| crystal | symmetry | case | functional | remark | result |
|---|---|---|---|---|---|
| Pd grown pseudomorphically on Os(0001) | - | - | RPBE | the same calculation in r2SCAN+rVV10 missed its lab check on wetting | energy released per atom on forming the first monolayer from free gas-phase atoms (positive if exothermic) 3.66 eV; energy per atom for the first ML to go subsurface, under the outermost substrate layer 1.23 eV |
| amorphous indium gallium oxide with an atomic In:Ga ratio of 2:1 | - | O atom (bonded to 1 In and 2 Ga; 2.52 Å from the defect) at an O vacancy holding one H (charge -1; as H on metal; the missing O was bonded to 3 In and 1 Ga; nearest metals In at 1.7 Å, Ga at 2.2 Å, In at 2.2 Å, Ga at 2.5 Å and Ga at 3.5 Å) | HSE06 on r2SCAN geometries | such values missed their lab check; a learned potential made the glass; metals trap two of the electrons, and in HSE06 such forms are almost never as stable as charge +1 | C_Q(¹⁷O) 6.85 MHz |
| diamond (carbon) | - | F interstitial defect, uncharged, spin magnetic moment 1 μB | HSE | from a small supercell, whose images affect the defect strongly; rough, as an atom is too loosely held to be harmonic | minimum principal value of the onsite force-constant tensor Φii of the fluorine atom 5.3 eV/Å²; on-site force constant of F along the intermediate principal axis 10.7 eV/Å²; largest eigenvalue of the on-site force-constant matrix of F 94.4 eV/Å² |
| the reaction cyclo[CCHCH(O)CHCHCH]* + O* → cyclo[CCCH(O)CHCHCH]* + OH* on Mo(321) | - | - | r2SCAN+rVV10//rev-vdW-DF2 | not checked against measurements | ΔE_rxn (species adsorbed separately) -0.14 eV |
| F on O's site in amorphous In-Zn oxide (In:Zn = 2:1) | - | at an O site originally bonded to Zn at 1.96 Å, Zn at 2.04 Å, In at 2.13 Å, In at 2.20 Å, Fermi level at the conduction band minimum, against ½F2 and ½O2 | r²SCAN | a learned potential made the glass; not checked against measurements; one site in one model | charged-state formation energy (q = +1) -1.40 eV |
| double-layer α-In2Se3 with an AbBcA lower layer (4-fold side down) and a BaCcB upper layer (4-fold side up) | - | stacking written from the bottom layer up, anion sites capitalized | rev-vdW-DF2 | not checked against measurements; a layer's own planes slip at some shifts, so it may keep its form only by symmetry | valence band maximum with respect to the top-surface vacuum level -5.242 eV; conduction band minimum relative to the top vacuum level -4.754 eV |
| a-Si3N4 slab terminated by NH2 (4.3 nm⁻²) and NH (4.3 nm⁻²) | - | reaction nPrCOOH → C4H7O2* + H* (by O-H scission, opening one of the surface's Si-N bonds; nPrCOOH = butanoic acid), surface cell area 1.16 nm², p = 10 Pa | transition-state theory on HSE06-D3(BJ)//r2SCAN+rVV10 | r2SCAN+rVV10 missed its lab check on sticking probabilities; its edge-sharing tetrahedra may be unusually reactive; one patch of a glass that a learned potential made; the slab has a lower form; with estimated vibrations | log k (base 10, k in s⁻¹) for the surface reaction from the adsorbed state at 250 °C 8.3 |
| the reaction SiH3N(CH3)2* → SiH2N(CH3)2* + H* on Si-terminated tetragonal WSi2(112) | - | - | optB88-vdW//rev-vdW-DF2 | not checked against measurements | ΔE_rxn (species adsorbed separately) -1.00 eV |
| the reaction Al(CH3)2(Cp)* → Al(CH3)2* + (Cp)* on Al-terminated RuAl(100) | - | - | RPBE//rev-vdW-DF2 | - | transition-state energy relative to the adsorbed reactant 0.13 eV; transition-state energy referenced to the vapor-phase reactant -0.09 eV |
| dissociative electron capture by gaseous BClI2 to give BClI + I⁻ | - | - | ωB97M-V//ωB97X-D3(BJ) | not checked against measurements | thermochemical onset at 0 K 0.44 eV |
| the gas-phase reaction WF4(OH)2 → WF3(OH)2 + F | - | - | a collision-limit estimate on PBE0-D3(BJ) | not checked against measurements | log₁₀ of the upper-bound high-pressure-limit rate coefficient in s⁻¹ at 200 °C -32.1; log₁₀ of the upper-bound high-pressure-limit rate coefficient in s⁻¹ at 300 °C -23.6; log₁₀ of the upper-bound high-pressure-limit rate coefficient in s⁻¹ at 400 °C -17.6 |
| a-InGaZnO4 model prepared by cooling at 3 K/ps | - | 11 O atoms (those within 4 Å of the defect) at an O vacancy (charge +2; the missing O was bonded to 2 In and 1 Ga; nearest metals In at 2.5 Å, In at 2.6 Å, Ga at 2.6 Å, Ga at 3.2 Å and Zn at 3.2 Å) | r²SCAN | not checked against measurements; a learned potential made the glass; without the cell's charged background, about 0.2 eV higher per unit of positive charge | mean initial-state ΔEB(O 1s) relative to the same atoms with no defect 0.09 eV |
| Co(acac)2 adsorbed on Al/Co-terminated CoAl(110) | - | acac: acetylacetonate | r2SCAN+rVV10//rev-vdW-DF2 | the same calculation in rev-vdW-DF2 missed its lab check; may be bound too weakly, as this method favours another spin; the slab's lower magnetic state isn't used | adsorption energy, with more negative values meaning stronger binding -2.86 eV; ΔE_form (ref. Co(s), CH4(g), H2O(g), H2(g)) 9.51 eV |
| W2C (ditungsten carbide) | #162 | V_W–H complex, H adjacent to 3 W and 1 C | r²SCAN | - | minimum H-W distance 1.79 Å; minimum H-C distance 2.18 Å; distance from H to the nearest ideal W lattice site (vacant) 1.49 Å |
| amorphous Si2N2O | - | one triplet O2 molecule, at one cell's bottleneck, centred 1 Å from the nearest atom of the undisturbed glass, closest contact O to O 2.14 Å | r2SCAN on r2SCAN+rVV10 geometries | not checked against measurements; a learned potential made the glass; the search can miss sites where the gas takes an electron or reacts; for the intact gas, which may also react with the glass; the gas reacts beyond the saddle; the gas is partly an ion, which semilocal DFT favours; another electronic state may be lower | activation energy for permeation, from the gas phase to the top of the easiest path through the glass 5.62 eV; diffusion barrier (highest point on the lowest-barrier path through the glass, relative to the lowest-energy site) 5.34 eV |
| the aqueous cleavage of the Si-N bond of SiH(NH2)2-NHSiH3 (a cluster model of hydrogen-rich nitride or polysilazane) by water (helped by H3PO4) | - | 3 further explicit waters, etchant at 1 mol/L, associative path | ωB97M-V/SMD//B3LYP-D4 | this method missed its lab check; the change with temperature is unreliable; probably overstates the barrier, as another protonated group would leave first; ωB97M-V's Si-N barriers are far below those from measured etch rates | free energy of activation ΔG_act (80 °C, max. rise from reactants or any prior minimum, even off-path) 69.6 kJ mol⁻¹; log10 of the pseudo-first-order Eyring rate constant per bond in s⁻¹ at 80 °C and 1 mol/L etchant 2.6; free energy of activation ΔG_act (160 °C, max. rise from reactants or any prior minimum, even off-path) 70.9 kJ mol⁻¹; log10 of the pseudo-first-order Eyring rate constant per bond in s⁻¹ at 160 °C and 1 mol/L etchant 4.4 |
| single gas-phase pair of neutral Na and Cr atoms | - | lowest-energy state found, classical scattering from the repulsive branch, as a function of c.m. collision energy | scalar-relativistic Hartree-Fock | not checked against measurements | momentum transfer cross-section σmt at a collision energy of 100 eV 2.92 Å²; momentum transfer cross-section σmt at a collision energy of 300 eV 1.53 Å²; momentum transfer cross-section σmt at a collision energy of 1000 eV 0.695 Å²; momentum transfer cross-section σmt at a collision energy of 3000 eV 0.313 Å² |
| Ca-doped m-HfO2 (P21/c), 6.25 cat% Ca, with 3.12% compensating O vacancies | - | relaxed lattice parameters and positions (zero stress), one Hf30Ca2O62 SQS, no configurational averaging | LDA | - | mean static dielectric constant at fixed strain 16.9; minimum principal static dielectric constant (clamped, constant strain) 14.4; intermediate principal static dielectric constant at constant strain 17.6; maximum principal value of the clamped static dielectric tensor (constant strain) 18.8 |
| dangling bond on a silicon atom with two nitrogen and one oxygen nearest neighbors, in the vicinity of the Si4O5N2/Si(001) interface | - | depth in a-Si4O5N2 = 1.9 Å, relative to interface 1 | HSE | one site in one model; one charge is only metastable; this method missed its lab check | vertical trap level ET − EV(Si) for charge -1 → 0 0.36 eV; Franck-Condon shift in the final state of the -1 → 0 charge transition 1.24 eV; total mass-weighted displacement, 0/-1 2.1 amu^½ Å |
| Co (cobalt) | #194 | cleavage fracture on a (0001) plane decorated with Al_Co substitutional defects, 4.78 Al atoms/nm² (1 per 4 primitive surface cells), charge-neutral supercell, cleaved between atomic layers 1.98 Å apart | RPBE on rescaled PBEsol geometries | the same calculation in PBEsol missed its lab check | relaxed ΔW_sep per Al atom (bulk-to-surface E_seg, negative if embrittling) -0.45 eV; change in relaxed work of separation ΔW_sep/W_sep,0 relative to the pure crystal -8.7 % |
| gaseous ZrCl4(NHMe2) | - | name: tetrachloro(dimethylamine)zirconium | ωB97X-D3(BJ) | - | maximum Cl-Zr-N angle 179 deg |
| wurtzite ZnO | - | (0001) film at -3% biaxial strain | LDA | not checked against measurements | a lattice parameter 3.092 Å; unit-cell edge c 5.309 Å |
| clean Mo(110) surface versus an a-SiO2 surface with 4.1 OH groups per nm² | - | initial uptake of bis(tert-butylimido)bis(dimethylamido)molybdenum after the inhibitor (dimethylamino)trimethylsilane (100 Pa; a full layer wherever it stays), p_precursor = 10 Pa | transition-state theory on r2SCAN+rVV10 (no better than guessing on published processes) | this method missed its lab check on sticking probabilities; first steps on ideal surfaces, not a film's selectivity; one patch of a glass that a learned potential made; the limits are for a further step that takes 1 s or no time; the slab has a lower form; this approach missed its lab check on selectivity; uptake on Mo(110) may be too low; uptake on SiO2 is rough | lower limit of log10 r_uptake(Mo(110)) − log10 r_uptake(SiO2) at 250 °C 13.2; upper limit of the log10 uptake-rate ratio Mo(110)/SiO2 at 250 °C 15.6 |
| gas-phase EI fragmentation ReI4 + e⁻ → [ReI3]⁺ + I + 2e⁻ | - | - | ωB97M-V//ωB97X-D3(BJ) | not checked against measurements | thermochemical onset at 0 K 9.79 eV |